Computed values

- orthorhombic B₄Co₂FeNi (space group Amm2), point defect V_B[0] (next to 2 B, 4 Co and 3 Ni), vs. pure elements, 24 atoms/cell: PBEsol formation enthalpy 1.09 eV
- orthorhombic MoTaW (space group Amm2), (010)-oriented surface, film 9.0 angstroms in thickness: PET-OMAD-S (machine-learned potential) specific surface energy 3.12 J m-2
- tetragonal Pd₂Pt (space group I4/mmm), (001)-oriented surface, film 5.9 angstroms in thickness: MACE-MPA-0 (machine-learned potential) specific surface energy 1.61 J m-2
- monoclinic Sb₄SeTe₅ (space group C2/m): r²SCAN+D3(BJ) (remark: doubtful: the gap is so narrow that the bands may be crossed or inverted) theoretical energy gap 0.13 eV
- AlScO3 (space group R32): SevenNet-l3i5 (machine-learned potential) Hill-averaged shear modulus GH 95.68 GPa, E_Hill 246.8 GPa, single-crystal elastic constant C11 351.8 GPa, single-crystal elastic constant C12 154.0 GPa, single-crystal elastic constant C13 117.2 GPa, single-crystal elastic constant C33 295.7 GPa; vs experimental value: AlScO3 (perovskite, Pnma): shear modulus = 140 GPa (isotropic aggregate)
- NaSbO2 (space group C2/c), (001) surface, 10.9 Å film: HSE06@PBE electron affinity (EA) 2.81 eV
- hexagonal Cu₃Sn (space group P6₃/mmc), (0001)-oriented surface, film 6.4 angstroms in thickness: PBEsol average nearest-neighbor distance ⟨dNN⟩ 2.625 angstrom, slab thickness between the outermost nuclei 4.756 angstrom, shortest interatomic distance 2.590 angstrom
- Ba2SnPbO6 (space group I4/m): PBE0@PBE theoretical energy gap 1.87 eV
- tetragonal Co₂Fe₃Mn₃ (space group P-4m2): MACE-MPA-0 (machine-learned potential) B0 136 GPa
- monoclinic Ge₂HfSi₂Zr (space group C2): r2SCAN a 5.149 angstrom, unit cell dimension b 8.788 angstrom, lattice parameter c 5.195 angstrom, crystal density 7.664 g/cm3, average nearest-neighbor distance ⟨dNN⟩ 2.678 angstrom, average distance between Hf and its 10 nearest neighbours 2.860 angstrom
- orthorhombic GeNiTi (space group Pnma): MACE-MPA-0+D3(BJ) (machine-learned potential) formation energy -0.74 eV per atom
- monoclinic Al₃As₂Ga₂P₃ (space group Cm), point defect V_Ga[0] (next to 2 As and 2 P), 30-atom supercell: PBEsol theoretical widest gap in the density of states around EF 1.133 eV, theoretical E_gap (HOMO-LUMO) 0.000 eV
- trigonal SeTeZn₂ (space group P3m1), with +3% equibiaxial strain applied parallel to (0001): HSE06@PBE theoretical widest gap in the density of states around EF 1.309 eV, theoretical E_gap (HOMO-LUMO) 1.309 eV; vs experimental value: unstrained ZnSe0.5Te0.5 (alloy, F-43m): band gap = 2.3 eV
- monoclinic Al₅As₃PSb (space group Cm): PET-OMAD-S (machine-learned potential) formation energy -0.38 eV per atom
- orthorhombic B₂Ru (space group Pmmn): PET-OMat-S (machine-learned potential) formation energy -0.27 eV per atom
- PtSe₃TeTi, point defect As_Te in a sheet, 1 out of 6: PBEsol D(E) averaged from about 0.4 eV below to about 0.4 eV above EF 0.229 states/eV per atom